When BaW2Se6 (space group C2/m, no. 12) is calculated with DFT (PBEsol), the bulk modulus is 40 GPa.